Computed values

r2SCANh predicts that triclinic FeVO4 (space group No. 2) has an E_f of -2.22 eV atom⁻¹.

r2SCAN gives SrCdB8O14 (space group Pm) an E_f of -2.60 eV atom⁻¹.

HSE06 gives trigonal Sr2MgCl6 (space group No. 147) a theoretical band gap of 6.51 eV.

r2SCAN+D4 gives a (0001)-oriented surface of rhombohedral LiB2C2 (space group No. 166) a surface energy γ of 0.20 J/m2.

r2SCAN+rVV10 predicts that monoclinic Bi2MgTe4 (space group No. 12) has a shear modulus of 14 GPa and a Young modulus of 35 GPa.

r2SCAN+rVV10 gives monoclinic Cs3NaPt2Te6 (space group No. 12) a volumetric mass density of 6.45 g/cm³, an E_hull (compound itself excluded from the hull) of 160 meV/atom and a cohesive energy per atom of 3.26 eV atom⁻¹.

r2SCAN+rVV10 predicts that Ga2SbP (space group I-42d) has a theoretical band gap of 1.24 eV.

r2SCAN+rVV10 predicts that NaSi19C18H15 (space group P1) has a self-trapping energy EST of a hole of 0.80 eV and a hole polaron level above the VBM of 1.54 eV.

r2SCAN gives Ni3Pt13 (space group Amm2) a maximum on-site magnetic moment of 1.16 μ_B, a saturation magnetization of 0.34 T, a magnitude of the spin polarisation of the Fermi-level density of states of 41 % and an E(lowest non-FM order) − E(FM) of 7 meV per magnetic atom.

HSE06 with spin-orbit coupling where it matters, at 300 K gives β-TlInS2 (carriers: holes) a valence-band DOS effective mass md* from HSE06 of 0.47 m₀.

r2SCAN gives VO2(M1) (space group P21/c) a volumetric mass density of 4.72 g/cm³, an E_hull (compound itself excluded from the hull) of 15 meV/atom, a cohesive energy per atom of 6.07 eV atom⁻¹ and a DOS at EF of 0.42 per eV per atom. Experimentally, VO2 (P21/c) has a density of 4.65 g/cm³ and a cohesive energy of 5.96 eV per atom (heats of formation).

r2SCAN predicts that a (0001)-oriented surface of rhombohedral Hf2Ta8CuC9N2 (space group No. 166) has a surface energy γ of 1.29 J/m2.

r2SCAN predicts that hexagonal Zr5Mo2Si2C6 (space group No. 194) has a mean atomic volume of 13.4 A^3/atom.

r2SCAN gives rhombohedral Pb26BeS27 (space group No. 160) a mean atomic volume of 26.6 A^3/atom.

r2SCAN+rVV10 gives a (10-11)-oriented surface of trigonal ZnBe3Te4 (space group No. 156) (remark: may be polar) a surface energy γ of 0.52 J/m2.

r2SCAN+rVV10 gives monoclinic Y6RhTe5 (space group No. 12) a mean atomic volume of 28.9 A^3/atom.